We ran GGA-PBEsol on HfZr2 (space group P-62m) and found that its electronic density of states near the Fermi level (within about 0.4 eV) is 1.095 states/eV per atom.
We ran GGA-PBEsol on substitutional Si on the Al site (Si_Al) in Ni2CuAl (space group R-3m) (25% Si doping) and found that its electronic density of states near the Fermi level (within about 0.4 eV) is 1.024 states/eV per atom.
When a neutral Ta-site vacancy (V_Ta) (site 3 of 7) in Ta13W3 (space group Amm2) (32-atom simulation cell) is calculated with r²SCAN+D3(BJ)-ATM, the electronic density of states near the Fermi level (within about 0.4 eV) is 1.035 states/eV per atom.
We ran AM05 on Ba2SrAlO (space group P4/mmm) and found that its electronic density of states near the Fermi level (within about 0.4 eV) is 0.682 states/eV per atom.